DFT results

Mg<sub>30</sub>MnCrO<sub>32</sub> (P4/mmm, #123); r2SCAN+U; volume: 9.4 Å³/atom
CaZnIn3 (I4mm); r²SCAN; wavelength (dip in reflectance): 570 nm; reflectance (dip in reflectance): 61 %
Y<sub>4</sub>GeTeS<sub>2</sub> (P2/m, #10); r²SCAN; shear modulus: 49.3 GPa; Young's modulus: 122 GPa; Poisson ratio: 0.24; density: 5.29 g/cm³; hydrostatic bulk modulus: 77.8 GPa; universal anisotropy index: 0.74
C<sub>4</sub>H<sub>12</sub>F<sub>3</sub>FeN<sub>2</sub>O<sub>4</sub>S (P-1, #2); r2SCAN+rVV10; distance to the next valence band of its spin: 0.28 eV; distance to the valence top of the other spin: 0.11 eV
Bi2CoFeO6 (P4mm); r2SCAN+U; field gradient Vzz (Co): 16.6 ×10²¹ V/m²; field gradient's asymmetry (Co): 0.00; quadrupole coupling size (Co): 168 MHz; highest NQR line (Co): 36.1 MHz; field gradient Vzz (Fe): -6.31 ×10²¹ V/m²; field gradient's asymmetry (Fe): 0.00
MgNiGe2O6 (C2/c); r2SCAN+U; elastic constant (C44): 57.6 GPa; elastic constant (C55): 59.2 GPa; elastic constant (C66): 61.3 GPa; elastic constant (C15): 30.2 GPa; elastic constant (C25): -1.3 GPa; elastic constant (C35): -2.1 GPa
HfRh<sub>4</sub>Zn<sub>2</sub>Sn (P4/mmm, #123); r²SCAN; plasma frequency: 3.39 eV; rms Fermi velocity: 5.88 ×10⁵ m/s; resistivity times mean free path: 27.0 ×10⁻¹⁶ Ω m²; lowest plasma frequency: 3.28 eV; highest plasma frequency: 3.61 eV; resistivity times mean free path along best axis: 20.1 ×10⁻¹⁶ Ω m²
CsAmCl<sub>6</sub> (R-3m, #166); r2SCAN+rVV10 shifted to the HSE06 gap; computed onset above band gap: 0.35 eV; onset of direct absorption at 10 per μm: 2.08 eV; direct absorption at 589 nm: 12 per μm; efficiency of an ideal solar cell 0.5 μm thick by direct absorption: 21.4 %